Simulation summary

Y at the Σ5 (310)[001] symmetric tilt grain boundary in bcc Mo, substituting for Mo 2.1 Å from the boundary plane, one solute atom per 0.78 nm² / r²SCAN (remark: this method missed its lab check) / segregation energy relative to a substitutional site in bulk Mo (negative = favorable segregation): -0.33 eV
Co at the coincidence interface of Mo(110) with N-terminated TiN(111), substituting on the most compressed Mo site, one solute atom per 0.98 nm², matched at 14:13 surface cells, rotated by 0.8°, TiN strained by 0.2% and -2.7% / r²SCAN (remark: not checked against measurements; an idealized interface, with no sites tried inside the TiN) / segregation energy relative to a substitutional site in bulk Mo (negative = favorable segregation): 0.40 eV
interfacial Zr in Mo(110)/bcc Ta(110) matched in a coincidence cell, substitution at the Mo site under greatest compression, one solute per 0.63 nm², 9:8 surface-cell ratio, relative rotation 19.5°, Ta under 1.1% and 1.1% strain / r²SCAN (remark: not checked against measurements; an idealized interface, with no sites tried inside the Ta; an atom of the conductor has entered the other material) / segregation energy relative to a substitutional site in bulk Mo (negative = favorable segregation): 0.13 eV
Co segregant at the N-terminated Mo(110)/WC-type TaN(0001) coincidence interface, one impurity atom per 1.05 nm², near-coincidence match of 15:14 surface cells, in-plane rotation 0.4°, misfit accommodated by straining TaN 1.4% and -0.7% / r²SCAN (remark: not checked against measurements; an idealized interface, with no sites tried inside the TaN) / min E$_{seg}$ vs. substitutional solute in bulk Mo (E$_{seg}$ < 0: segregation favored): -0.34 eV
zinc at the coincidence-lattice interface of molybdenum (110) with the (0001) face of β-phase Si$_{3}$N$_{4}$, substitutional at the most loosely packed Mo site, 1.05 nm² per solute, 15:2 supercell matching, rotation 19.5°, in-plane strain in Si$_{3}$N$_{4}$ of 3.6% and 1.5% / r²SCAN (remark: not checked against measurements; an idealized interface, with no sites tried inside the Si3N4) / segregation energy relative to a substitutional site in bulk Mo (negative = favorable segregation): -0.71 eV
Zn at the coincidence interface of Mo(110) with Si-terminated 3C-SiC(111), one solute atom per 0.84 nm², matched at 6:5 surface cells, rotated by 19.5°, SiC strained by 2.3% and 0.2% / r²SCAN (remark: not checked against measurements; an idealized interface, with no sites tried inside the SiC) / min E$_{seg}$ vs. substitutional solute in bulk Mo (E$_{seg}$ < 0: segregation favored): -0.11 eV